Computed values

- niobium diselenide in P6_3/mmc, #194: r2SCAN+D3(BJ) density of states within about 0.4 eV of the Fermi level 0.605 states/eV per atom
- BaMgGa3 in I-4m2, #119: PBEsol (remark: without LO-TO splitting) highest zone-center phonon frequency 233 cm-1
- La2Al2Se in C2/m, #12: HSE06 density of states within about 0.4 eV of the Fermi level 0.313 states/eV per atom
- B4NP2As in Pm, #6: mTASK (remark: doubtful) mean electron effective mass 0.46 m_e
- zinc-blende beryllium telluride, shear strain of +2.25% between the [110] and [001] directions: HSE06 calculated band gap 2.57 eV; vs observed: unstrained BeTe (F-43m): band gap = 2.8 eV (indirect)
- MgNi in P4/mmm, #123: PBEsol (remark: without LO-TO splitting) highest zone-center phonon frequency 288 cm-1
- InGa2As3 in P6_3mc, #186: r2SCAN0 calculated smallest direct gap 1.500 eV
- TiMoGeC3 in P3m1, #156, +1.6% (0001) biaxial strain, out-of-plane dimension fixed: LDA density of states within about 0.4 eV of the Fermi level 0.208 states/eV per atom